Relaxed structures from a DFT study of CH3CHC adsorbed on Al/Cu-terminated η2-CuAl(001) (axes b < c < a)

They can include metastable forms and reference structures, such as a clean host or a free molecule. Learned potentials proposed many of the starting structures, and made any amorphous part.

A slab (Al60C3Cu55H4), relaxed in rev-vdW-DF2 with the first 80 atoms held:
122
Lattice="11.861 0 0 -5.7262 10.3872 0 0 0 27.5" pbc="T T F"
Al 3.222 1.439 6
Cu 5.719 1.651 6.026
Al -0.295 3.516 6
Cu 2.202 3.728 6.026
Al 8.048 5.594 6
Cu -1.315 5.806 6.026
Al 4.531 7.671 6
Cu 7.028 7.883 6.026
Al 1.013 9.749 6
Cu 3.511 9.961 6.026
Al 8.217 1.863 6.053
Al 4.699 3.94 6.053
Al 1.182 6.018 6.053
Al -2.335 8.095 6.053
Al 6.008 10.173 6.053
Cu 1.074 1.818 7.314
Cu 9.417 3.895 7.314
Cu 5.9 5.973 7.314
Cu 2.382 8.05 7.314
Cu -1.135 10.128 7.314
Cu 10.333 1.429 7.399
Cu 6.815 3.507 7.399
Cu 3.298 5.584 7.399
Cu -0.219 7.662 7.399
Cu -3.737 9.739 7.399
Al 5.745 1.694 8.638
Al 2.228 3.772 8.638
Al -1.29 5.849 8.638
Al 7.054 7.926 8.638
Al 3.536 10.004 8.638
Al 2.954 0.985 8.86
Al -0.563 3.063 8.86
Al 7.78 5.14 8.86
Al 4.263 7.217 8.86
Al 0.745 9.295 8.86
Al 0.163 0.276 9.083
Al 8.507 2.353 9.083
Al 4.989 4.431 9.083
Al 1.472 6.508 9.083
Al -2.046 8.586 9.083
Cu 7.436 0.541 10.321
Cu 3.919 2.618 10.321
Cu 0.401 4.696 10.321
Cu -3.116 6.773 10.321
Cu 5.227 8.851 10.321
Cu 4.834 0.152 10.406
Cu 1.317 2.229 10.406
Cu -2.201 4.307 10.406
Cu 6.143 6.384 10.406
Cu 2.625 8.462 10.406
Al 9.552 0.107 11.668
Cu 0.189 0.319 11.694
Al 2.686 0.531 11.72
Al 6.035 2.185 11.668
Cu 8.532 2.397 11.694
Al -0.832 2.608 11.72
Al 2.517 4.262 11.668
Cu 5.015 4.474 11.694
Al 7.512 4.686 11.72
Al -1 6.34 11.668
Cu 1.497 6.551 11.694
Al 3.995 6.763 11.72
Al -4.518 8.417 11.668
Cu -2.02 8.629 11.694
Al 0.477 8.841 11.72
Cu 7.404 0.486 12.982
Cu 3.886 2.564 12.982
Cu 0.369 4.641 12.982
Cu -3.148 6.718 12.982
Cu 5.195 8.796 12.982
Cu 4.802 0.097 13.067
Cu 1.284 2.175 13.067
Cu -2.233 4.252 13.067
Cu 6.111 6.33 13.067
Cu 2.593 8.407 13.067
Al 0.214 0.362 14.305
Al 8.557 2.44 14.305
Al 5.04 4.517 14.305
Al 1.523 6.595 14.305
Al -1.995 8.672 14.305
Al 5.774 1.775 14.516
Al 2.273 3.833 14.527
Al -1.251 5.919 14.519
Al 7.103 7.981 14.53
Al 3.575 10.064 14.528
Al 7.806 5.188 14.749
Al 2.991 1.032 14.757
Al -0.531 3.119 14.768
Al 4.271 7.276 14.755
Al 0.79 9.349 14.801
Cu 7.689 0.973 16.134
Cu 10.266 1.295 16.08
Cu 6.745 3.364 16.065
Cu 3.242 5.436 16.057
Cu -0.286 7.511 16.051
Cu 5.508 9.258 16.148
Cu -3.807 9.595 16.068
Cu 4.181 3.044 16.179
Cu 0.65 5.091 16.163
Cu -2.845 7.196 16.171
Al 0.597 0.973 17.143
Al 8.925 3.049 17.148
Al -1.629 9.269 17.145
Al 5.417 5.102 17.165
Al 1.83 6.997 17.247
Cu 4.42 7.327 17.245
Cu 3.058 1.128 17.268
Al 5.534 1.327 17.329
Cu -0.467 3.204 17.287
Al 2.013 3.38 17.32
Cu 7.877 5.289 17.263
Al -1.506 5.463 17.311
Al 6.866 7.551 17.343
Cu 0.792 9.469 17.332
Al 3.445 9.754 17.306
C 2.327 8.531 18.4
C 1.598 8.943 19.506
H 0.344 7.195 19.747
H 1.791 9.931 19.952
C 0.702 8.063 20.326
H -0.169 8.613 20.716
H 1.255 7.673 21.2

A slab (Al60C3Cu55H4), relaxed in rev-vdW-DF2 with the first 80 atoms held:
122
Lattice="11.861 0 0 -5.7262 10.3872 0 0 0 27.5" pbc="T T F"
Al 3.222 1.439 6
Cu 5.719 1.651 6.026
Al -0.295 3.516 6
Cu 2.202 3.728 6.026
Al 8.048 5.594 6
Cu -1.315 5.806 6.026
Al 4.531 7.671 6
Cu 7.028 7.883 6.026
Al 1.013 9.749 6
Cu 3.511 9.961 6.026
Al 8.217 1.863 6.053
Al 4.699 3.94 6.053
Al 1.182 6.018 6.053
Al -2.335 8.095 6.053
Al 6.008 10.173 6.053
Cu 1.074 1.818 7.314
Cu 9.417 3.895 7.314
Cu 5.9 5.973 7.314
Cu 2.382 8.05 7.314
Cu -1.135 10.128 7.314
Cu 10.333 1.429 7.399
Cu 6.815 3.507 7.399
Cu 3.298 5.584 7.399
Cu -0.219 7.662 7.399
Cu -3.737 9.739 7.399
Al 5.745 1.694 8.638
Al 2.228 3.772 8.638
Al -1.29 5.849 8.638
Al 7.054 7.926 8.638
Al 3.536 10.004 8.638
Al 2.954 0.985 8.86
Al -0.563 3.063 8.86
Al 7.78 5.14 8.86
Al 4.263 7.217 8.86
Al 0.745 9.295 8.86
Al 0.163 0.276 9.083
Al 8.507 2.353 9.083
Al 4.989 4.431 9.083
Al 1.472 6.508 9.083
Al -2.046 8.586 9.083
Cu 7.436 0.541 10.321
Cu 3.919 2.618 10.321
Cu 0.401 4.696 10.321
Cu -3.116 6.773 10.321
Cu 5.227 8.851 10.321
Cu 4.834 0.152 10.406
Cu 1.317 2.229 10.406
Cu -2.201 4.307 10.406
Cu 6.143 6.384 10.406
Cu 2.625 8.462 10.406
Al 9.552 0.107 11.668
Cu 0.189 0.319 11.694
Al 2.686 0.531 11.72
Al 6.035 2.185 11.668
Cu 8.532 2.397 11.694
Al -0.832 2.608 11.72
Al 2.517 4.262 11.668
Cu 5.015 4.474 11.694
Al 7.512 4.686 11.72
Al -1 6.34 11.668
Cu 1.497 6.551 11.694
Al 3.995 6.763 11.72
Al -4.518 8.417 11.668
Cu -2.02 8.629 11.694
Al 0.477 8.841 11.72
Cu 7.404 0.486 12.982
Cu 3.886 2.564 12.982
Cu 0.369 4.641 12.982
Cu -3.148 6.718 12.982
Cu 5.195 8.796 12.982
Cu 4.802 0.097 13.067
Cu 1.284 2.175 13.067
Cu -2.233 4.252 13.067
Cu 6.111 6.33 13.067
Cu 2.593 8.407 13.067
Al 0.214 0.362 14.305
Al 8.557 2.44 14.305
Al 5.04 4.517 14.305
Al 1.523 6.595 14.305
Al -1.995 8.672 14.305
Al 5.794 1.749 14.529
Al 2.266 3.832 14.528
Al -1.261 5.93 14.516
Al 7.099 7.988 14.528
Al 3.575 10.074 14.519
Al 0.771 9.342 14.749
Al 2.962 1.043 14.755
Al -0.518 3.117 14.801
Al 7.817 5.187 14.757
Al 4.295 7.274 14.768
Cu 10.266 1.278 16.051
Cu 4.2 3.025 16.148
Cu 6.745 3.362 16.068
Cu 0.655 5.127 16.133
Cu 3.232 5.449 16.08
Cu -0.289 7.518 16.065
Cu -3.793 9.59 16.058
Cu 7.707 0.963 16.171
Cu -2.853 7.198 16.179
Cu 5.476 9.246 16.162
Al 8.924 3.037 17.145
Al 5.423 5.127 17.143
Al 1.89 7.204 17.148
Al 0.522 0.764 17.247
Cu 3.111 1.095 17.244
Al -1.617 9.257 17.165
Al 5.557 1.318 17.343
Cu -0.516 3.235 17.332
Al 2.138 3.522 17.307
Cu 7.884 5.282 17.268
Al -1.5 5.481 17.329
Cu 4.359 7.359 17.287
Al 6.839 7.534 17.32
Cu 0.843 9.443 17.262
Al 3.321 9.618 17.312
C 1.02 2.299 18.399
C 0.288 2.711 19.504
H 10.899 0.96 19.746
H 0.482 3.7 19.95
C -0.607 1.829 20.325
H 10.382 2.377 20.714
H -0.054 1.443 21.199

A slab (Al60C3Cu55H4), relaxed in rev-vdW-DF2 with the first 80 atoms held:
122
Lattice="11.861 0 0 -5.7262 10.3872 0 0 0 27.5" pbc="T T F"
Al 3.222 1.439 6
Cu 5.719 1.651 6.026
Al -0.295 3.516 6
Cu 2.202 3.728 6.026
Al 8.048 5.594 6
Cu -1.315 5.806 6.026
Al 4.531 7.671 6
Cu 7.028 7.883 6.026
Al 1.013 9.749 6
Cu 3.511 9.961 6.026
Al 8.217 1.863 6.053
Al 4.699 3.94 6.053
Al 1.182 6.018 6.053
Al -2.335 8.095 6.053
Al 6.008 10.173 6.053
Cu 1.074 1.818 7.314
Cu 9.417 3.895 7.314
Cu 5.9 5.973 7.314
Cu 2.382 8.05 7.314
Cu -1.135 10.128 7.314
Cu 10.333 1.429 7.399
Cu 6.815 3.507 7.399
Cu 3.298 5.584 7.399
Cu -0.219 7.662 7.399
Cu -3.737 9.739 7.399
Al 5.745 1.694 8.638
Al 2.228 3.772 8.638
Al -1.29 5.849 8.638
Al 7.054 7.926 8.638
Al 3.536 10.004 8.638
Al 2.954 0.985 8.86
Al -0.563 3.063 8.86
Al 7.78 5.14 8.86
Al 4.263 7.217 8.86
Al 0.745 9.295 8.86
Al 0.163 0.276 9.083
Al 8.507 2.353 9.083
Al 4.989 4.431 9.083
Al 1.472 6.508 9.083
Al -2.046 8.586 9.083
Cu 7.436 0.541 10.321
Cu 3.919 2.618 10.321
Cu 0.401 4.696 10.321
Cu -3.116 6.773 10.321
Cu 5.227 8.851 10.321
Cu 4.834 0.152 10.406
Cu 1.317 2.229 10.406
Cu -2.201 4.307 10.406
Cu 6.143 6.384 10.406
Cu 2.625 8.462 10.406
Al 9.552 0.107 11.668
Cu 0.189 0.319 11.694
Al 2.686 0.531 11.72
Al 6.035 2.185 11.668
Cu 8.532 2.397 11.694
Al -0.832 2.608 11.72
Al 2.517 4.262 11.668
Cu 5.015 4.474 11.694
Al 7.512 4.686 11.72
Al -1 6.34 11.668
Cu 1.497 6.551 11.694
Al 3.995 6.763 11.72
Al -4.518 8.417 11.668
Cu -2.02 8.629 11.694
Al 0.477 8.841 11.72
Cu 7.404 0.486 12.982
Cu 3.886 2.564 12.982
Cu 0.369 4.641 12.982
Cu -3.148 6.718 12.982
Cu 5.195 8.796 12.982
Cu 4.802 0.097 13.067
Cu 1.284 2.175 13.067
Cu -2.233 4.252 13.067
Cu 6.111 6.33 13.067
Cu 2.593 8.407 13.067
Al 0.214 0.362 14.305
Al 8.557 2.44 14.305
Al 5.04 4.517 14.305
Al 1.523 6.595 14.305
Al -1.995 8.672 14.305
Al 5.801 1.761 14.515
Al 2.258 3.83 14.537
Al -1.265 5.921 14.528
Al 7.095 7.992 14.52
Al 3.571 10.073 14.528
Al 7.81 5.185 14.749
Al 2.984 1.047 14.8
Al -0.52 3.1 14.752
Al 4.297 7.275 14.768
Al 0.769 9.351 14.757
Cu -3.831 9.602 16.046
Cu 10.233 1.308 16.06
Cu 4.17 3.05 16.141
Cu 6.725 3.376 16.065
Cu 0.621 5.141 16.143
Cu 3.215 5.465 16.077
Cu -0.314 7.534 16.069
Cu 7.685 0.976 16.175
Cu -2.877 7.213 16.171
Cu 5.459 9.266 16.174
Al 5.398 5.134 17.148
Al 1.871 7.223 17.143
Al 0.451 0.852 17.208
Al 8.89 3.053 17.166
Cu -0.539 3.256 17.242
Al -1.651 9.278 17.16
Cu 3.084 1.109 17.332
Al 5.528 1.331 17.319
Al 2.062 3.615 17.341
Cu 7.864 5.297 17.263
Al -1.527 5.504 17.343
Cu 4.342 7.372 17.286
Al 6.822 7.553 17.316
Cu 0.82 9.455 17.267
Al 3.295 9.625 17.32
C 1.532 2.025 18.394
C 2.206 1.554 19.511
H 1.969 0.556 19.912
H 3.485 3.263 19.873
C 3.088 2.38 20.401
H 3.931 1.797 20.802
H 2.506 2.744 21.268

A slab (Al60C3Cu55H4), relaxed in rev-vdW-DF2 with the first 80 atoms held:
122
Lattice="11.861 0 0 -5.7262 10.3872 0 0 0 27.5" pbc="T T F"
Al 3.222 1.439 6
Cu 5.719 1.651 6.026
Al -0.295 3.516 6
Cu 2.202 3.728 6.026
Al 8.048 5.594 6
Cu -1.315 5.806 6.026
Al 4.531 7.671 6
Cu 7.028 7.883 6.026
Al 1.013 9.749 6
Cu 3.511 9.961 6.026
Al 8.217 1.863 6.053
Al 4.699 3.94 6.053
Al 1.182 6.018 6.053
Al -2.335 8.095 6.053
Al 6.008 10.173 6.053
Cu 1.074 1.818 7.314
Cu 9.417 3.895 7.314
Cu 5.9 5.973 7.314
Cu 2.382 8.05 7.314
Cu -1.135 10.128 7.314
Cu 10.333 1.429 7.399
Cu 6.815 3.507 7.399
Cu 3.298 5.584 7.399
Cu -0.219 7.662 7.399
Cu -3.737 9.739 7.399
Al 5.745 1.694 8.638
Al 2.228 3.772 8.638
Al -1.29 5.849 8.638
Al 7.054 7.926 8.638
Al 3.536 10.004 8.638
Al 2.954 0.985 8.86
Al -0.563 3.063 8.86
Al 7.78 5.14 8.86
Al 4.263 7.217 8.86
Al 0.745 9.295 8.86
Al 0.163 0.276 9.083
Al 8.507 2.353 9.083
Al 4.989 4.431 9.083
Al 1.472 6.508 9.083
Al -2.046 8.586 9.083
Cu 7.436 0.541 10.321
Cu 3.919 2.618 10.321
Cu 0.401 4.696 10.321
Cu -3.116 6.773 10.321
Cu 5.227 8.851 10.321
Cu 4.834 0.152 10.406
Cu 1.317 2.229 10.406
Cu -2.201 4.307 10.406
Cu 6.143 6.384 10.406
Cu 2.625 8.462 10.406
Al 9.552 0.107 11.668
Cu 0.189 0.319 11.694
Al 2.686 0.531 11.72
Al 6.035 2.185 11.668
Cu 8.532 2.397 11.694
Al -0.832 2.608 11.72
Al 2.517 4.262 11.668
Cu 5.015 4.474 11.694
Al 7.512 4.686 11.72
Al -1 6.34 11.668
Cu 1.497 6.551 11.694
Al 3.995 6.763 11.72
Al -4.518 8.417 11.668
Cu -2.02 8.629 11.694
Al 0.477 8.841 11.72
Cu 7.404 0.486 12.982
Cu 3.886 2.564 12.982
Cu 0.369 4.641 12.982
Cu -3.148 6.718 12.982
Cu 5.195 8.796 12.982
Cu 4.802 0.097 13.067
Cu 1.284 2.175 13.067
Cu -2.233 4.252 13.067
Cu 6.111 6.33 13.067
Cu 2.593 8.407 13.067
Al 0.214 0.362 14.305
Al 8.557 2.44 14.305
Al 5.04 4.517 14.305
Al 1.523 6.595 14.305
Al -1.995 8.672 14.305
Al 5.804 1.765 14.52
Al -1.258 5.937 14.519
Al 7.097 7.981 14.525
Al 3.565 10.066 14.527
Al 2.234 3.784 14.597
Al 3.006 1.011 14.762
Al -0.565 3.119 14.758
Al 7.805 5.187 14.752
Al 4.299 7.278 14.751
Al 0.775 9.341 14.754
Cu 10.274 1.262 16.046
Cu 3.234 5.473 16.042
Cu -3.851 9.604 16.042
Cu 4.168 3.065 16.142
Cu 6.754 3.361 16.081
Cu 0.671 5.134 16.137
Cu -0.315 7.537 16.08
Cu 5.454 9.231 16.148
Cu 7.69 0.984 16.196
Cu -2.846 7.205 16.197
Al 9.013 3.043 17.114
Al 5.431 5.129 17.143
Al 1.873 7.232 17.142
Al -1.683 9.361 17.109
Cu -0.286 3.102 17.243
Cu 2.849 1.244 17.251
Al 5.434 1.33 17.293
Cu 7.923 5.262 17.262
Al -1.454 5.401 17.302
Cu 4.346 7.356 17.276
Al 6.841 7.526 17.318
Cu 0.787 9.477 17.263
Al 3.292 9.623 17.32
Al 0.388 0.642 17.468
Al 2.237 3.794 17.588
C 1.244 2.151 18.32
C 1.731 2.981 19.427
H 3.622 2.004 19.869
H 0.98 3.63 19.905
C 2.768 2.462 20.397
H 2.33 1.677 21.044
H 3.149 3.263 21.047

A slab (Al60C3Cu55H4), relaxed in rev-vdW-DF2 with the first 80 atoms held:
122
Lattice="11.861 0 0 -5.7262 10.3872 0 0 0 27.5" pbc="T T F"
Al 3.222 1.439 6
Cu 5.719 1.651 6.026
Al -0.295 3.516 6
Cu 2.202 3.728 6.026
Al 8.048 5.594 6
Cu -1.315 5.806 6.026
Al 4.531 7.671 6
Cu 7.028 7.883 6.026
Al 1.013 9.749 6
Cu 3.511 9.961 6.026
Al 8.217 1.863 6.053
Al 4.699 3.94 6.053
Al 1.182 6.018 6.053
Al -2.335 8.095 6.053
Al 6.008 10.173 6.053
Cu 1.074 1.818 7.314
Cu 9.417 3.895 7.314
Cu 5.9 5.973 7.314
Cu 2.382 8.05 7.314
Cu -1.135 10.128 7.314
Cu 10.333 1.429 7.399
Cu 6.815 3.507 7.399
Cu 3.298 5.584 7.399
Cu -0.219 7.662 7.399
Cu -3.737 9.739 7.399
Al 5.745 1.694 8.638
Al 2.228 3.772 8.638
Al -1.29 5.849 8.638
Al 7.054 7.926 8.638
Al 3.536 10.004 8.638
Al 2.954 0.985 8.86
Al -0.563 3.063 8.86
Al 7.78 5.14 8.86
Al 4.263 7.217 8.86
Al 0.745 9.295 8.86
Al 0.163 0.276 9.083
Al 8.507 2.353 9.083
Al 4.989 4.431 9.083
Al 1.472 6.508 9.083
Al -2.046 8.586 9.083
Cu 7.436 0.541 10.321
Cu 3.919 2.618 10.321
Cu 0.401 4.696 10.321
Cu -3.116 6.773 10.321
Cu 5.227 8.851 10.321
Cu 4.834 0.152 10.406
Cu 1.317 2.229 10.406
Cu -2.201 4.307 10.406
Cu 6.143 6.384 10.406
Cu 2.625 8.462 10.406
Al 9.552 0.107 11.668
Cu 0.189 0.319 11.694
Al 2.686 0.531 11.72
Al 6.035 2.185 11.668
Cu 8.532 2.397 11.694
Al -0.832 2.608 11.72
Al 2.517 4.262 11.668
Cu 5.015 4.474 11.694
Al 7.512 4.686 11.72
Al -1 6.34 11.668
Cu 1.497 6.551 11.694
Al 3.995 6.763 11.72
Al -4.518 8.417 11.668
Cu -2.02 8.629 11.694
Al 0.477 8.841 11.72
Cu 7.404 0.486 12.982
Cu 3.886 2.564 12.982
Cu 0.369 4.641 12.982
Cu -3.148 6.718 12.982
Cu 5.195 8.796 12.982
Cu 4.802 0.097 13.067
Cu 1.284 2.175 13.067
Cu -2.233 4.252 13.067
Cu 6.111 6.33 13.067
Cu 2.593 8.407 13.067
Al 0.214 0.362 14.305
Al 8.557 2.44 14.305
Al 5.04 4.517 14.305
Al 1.523 6.595 14.305
Al -1.995 8.672 14.305
Al 5.783 1.763 14.52
Al 2.279 3.828 14.528
Al -1.253 5.904 14.537
Al 7.085 8.008 14.514
Al 3.58 10.068 14.528
Al 2.979 1.033 14.749
Al -0.551 3.118 14.753
Al 7.82 5.197 14.8
Al 4.301 7.265 14.757
Al 0.78 9.353 14.768
Cu 6.741 3.359 16.046
Cu 10.275 1.284 16.06
Cu 0.686 5.103 16.143
Cu 3.232 5.44 16.069
Cu -2.86 7.202 16.14
Cu -0.284 7.532 16.077
Cu -3.807 9.597 16.065
Cu 7.688 0.945 16.174
Cu 4.188 3.041 16.172
Cu 5.488 9.279 16.175
Al 1.905 7.204 17.143
Al -1.628 9.284 17.148
Al 0.59 0.95 17.166
Al 8.871 2.885 17.206
Cu -0.406 3.177 17.244
Al 5.405 5.111 17.161
Cu 3.05 1.135 17.263
Al 5.529 1.312 17.316
Al 2.04 3.398 17.343
Cu 7.825 5.314 17.333
Al -1.347 5.63 17.341
Cu 4.366 7.36 17.268
Al 6.841 7.561 17.318
Cu 0.842 9.439 17.286
Al 3.32 9.61 17.32
C 9.378 4.398 18.393
C 8.642 4.762 19.51
H 7.88 4.074 19.912
H -2.336 6.705 19.866
C -2.921 5.935 20.397
H 8.023 6.397 20.793
H -2.325 5.605 21.267

A slab (Al60C3Cu55H4), relaxed in rev-vdW-DF2 with the first 80 atoms held:
122
Lattice="11.861 0 0 -5.7262 10.3872 0 0 0 27.5" pbc="T T F"
Al 3.222 1.439 6
Cu 5.719 1.651 6.026
Al -0.295 3.516 6
Cu 2.202 3.728 6.026
Al 8.048 5.594 6
Cu -1.315 5.806 6.026
Al 4.531 7.671 6
Cu 7.028 7.883 6.026
Al 1.013 9.749 6
Cu 3.511 9.961 6.026
Al 8.217 1.863 6.053
Al 4.699 3.94 6.053
Al 1.182 6.018 6.053
Al -2.335 8.095 6.053
Al 6.008 10.173 6.053
Cu 1.074 1.818 7.314
Cu 9.417 3.895 7.314
Cu 5.9 5.973 7.314
Cu 2.382 8.05 7.314
Cu -1.135 10.128 7.314
Cu 10.333 1.429 7.399
Cu 6.815 3.507 7.399
Cu 3.298 5.584 7.399
Cu -0.219 7.662 7.399
Cu -3.737 9.739 7.399
Al 5.745 1.694 8.638
Al 2.228 3.772 8.638
Al -1.29 5.849 8.638
Al 7.054 7.926 8.638
Al 3.536 10.004 8.638
Al 2.954 0.985 8.86
Al -0.563 3.063 8.86
Al 7.78 5.14 8.86
Al 4.263 7.217 8.86
Al 0.745 9.295 8.86
Al 0.163 0.276 9.083
Al 8.507 2.353 9.083
Al 4.989 4.431 9.083
Al 1.472 6.508 9.083
Al -2.046 8.586 9.083
Cu 7.436 0.541 10.321
Cu 3.919 2.618 10.321
Cu 0.401 4.696 10.321
Cu -3.116 6.773 10.321
Cu 5.227 8.851 10.321
Cu 4.834 0.152 10.406
Cu 1.317 2.229 10.406
Cu -2.201 4.307 10.406
Cu 6.143 6.384 10.406
Cu 2.625 8.462 10.406
Al 9.552 0.107 11.668
Cu 0.189 0.319 11.694
Al 2.686 0.531 11.72
Al 6.035 2.185 11.668
Cu 8.532 2.397 11.694
Al -0.832 2.608 11.72
Al 2.517 4.262 11.668
Cu 5.015 4.474 11.694
Al 7.512 4.686 11.72
Al -1 6.34 11.668
Cu 1.497 6.551 11.694
Al 3.995 6.763 11.72
Al -4.518 8.417 11.668
Cu -2.02 8.629 11.694
Al 0.477 8.841 11.72
Cu 7.404 0.486 12.982
Cu 3.886 2.564 12.982
Cu 0.369 4.641 12.982
Cu -3.148 6.718 12.982
Cu 5.195 8.796 12.982
Cu 4.802 0.097 13.067
Cu 1.284 2.175 13.067
Cu -2.233 4.252 13.067
Cu 6.111 6.33 13.067
Cu 2.593 8.407 13.067
Al 0.214 0.362 14.305
Al 8.557 2.44 14.305
Al 5.04 4.517 14.305
Al 1.523 6.595 14.305
Al -1.995 8.672 14.305
Al 5.791 1.763 14.537
Al 2.308 3.832 14.511
Al 7.095 7.994 14.531
Al 3.579 10.065 14.532
Al -1.327 5.868 14.606
Al -0.528 3.057 14.708
Al 0.79 9.36 14.726
Al 2.984 1.028 14.757
Al 7.766 5.21 14.764
Al 4.28 7.257 14.771
Cu 0.616 5.054 15.94
Cu -0.275 7.548 15.916
Cu 10.239 1.283 16.07
Cu 6.752 3.371 16.087
Cu 3.146 5.466 16.122
Cu -3.829 9.598 16.075
Cu 7.704 0.975 16.186
Cu 4.181 3.057 16.181
Cu -2.817 7.205 16.227
Cu 5.456 9.262 16.187
Al 0.572 0.996 17.112
Al 8.979 3.127 17.128
Al 5.408 5.142 17.109
Al -1.623 9.264 17.118
Cu -0.466 3.232 17.195
Cu 0.814 9.41 17.214
Cu 3.038 1.143 17.257
Al 5.519 1.286 17.297
Al 1.985 3.43 17.289
Cu 7.941 5.314 17.279
Cu 4.279 7.324 17.295
Al 6.814 7.526 17.302
Al 3.224 9.494 17.258
Al -1.254 5.663 17.632
Al 1.582 6.95 17.588
C 0.17 6.324 18.903
C 0.163 6.372 20.248
H 2.166 7.14 20.513
H -0.73 6.053 20.809
C 1.298 6.833 21.117
H 0.994 7.687 21.747
H 1.619 6.034 21.807
